First-principles data

| Compound | Symmetry | System | Theory | Remark | Result |
|---|---|---|---|---|---|
| Cu2Si(10-10) slab | P-62m, No. 189 | film 9.9 angstroms in thickness | DFT (r2SCAN) | - | average nearest-neighbour interatomic distance 2.424 Å; height difference between the highest and lowest nuclei in the film 8.213 Å; shortest interatomic distance d_min 2.331 Å |
| TiTa2W2Mo4 | C2/m | (100) surface, 12.8 Å film | hybrid DFT (HSE06) | doubtful: it includes the strain energy of another functional's geometry | γ_surf 3.4 J/m^2 |
| infinite-layer CaCuO2 | - | Pt-on-Ca substitution, 1 out of 8 | DFT (r2SCAN) | - | lattice constant c 3.242 Å; average of the 8 shortest interatomic distances from the doping site 2.488 Å; atomic volume change ΔΩ/Ω0 1.372 % |
| I4In2Sr(001) slab | C2/m, No. 12 | film 16.4 angstroms in thickness | r2SCAN+D4 | - | theoretical band-gap energy 2.8 eV |
| AgIn3P2Te2 | P-4m2, No. 115 | Ge-on-P substitution, 1 out of 8 | DFT (r2SCAN) | - | theoretical largest spacing between adjacent energy levels near the Fermi level 0.326 eV; theoretical electronic gap between occupied and empty levels 0.000 eV |
| TaPt2Se6 | P-3m1 | Bi substituting for Ta, 1 in 4 | vdW-DF3-opt1 | doubtful: it includes the strain energy of another functional's geometry | energy of substitution 1.5 eV |
| F6MoV(10-10) slab | R-3, No. 148 | film 4.5 angstroms in thickness | DFT (r2SCAN) | - | conduction band minimum below the vacuum level 6.0 eV |
| MgPd12Sc3 | P4/mmm, No. 123 | neutral Pd vacancy defect (site 5 of 5), 32-site supercell, all Δμ = 0 relative to the elemental phases | DFT (r2SCAN) | - | formation energy 1.5 eV |
| Cl6NbRb2(111) slab | Fm-3m, No. 225 | film 5.7 angstroms in thickness | WC | doubtful: it includes the strain energy of another functional's geometry | γ_surf 0.1 J/m^2 |
| Cd4S5Zn | I-4, No. 82 | - | SevenNet-0 (machine-learned potential) | - | Hill shear modulus 17.13 GPa; Young's modulus (Voigt–Reuss–Hill average) 46.65 GPa; elastic stiffness c11 74.32 GPa; elastic stiffness c12 43.83 GPa; elastic stiffness c13 49.58 GPa; elastic stiffness c33 69.26 GPa |
| Ir2PtTi3 | P4/mmm, No. 123 | - | rev-vdW-DF2 | - | mean density of states in a window of roughly ±0.2 eV centred on EF 1.042 states/eV per atom |
| Pt5Ti3(110) slab | P4/mmm, No. 123 | film 9.3 angstroms in thickness | DFT (r2SCAN) | - | WF 4.6 eV |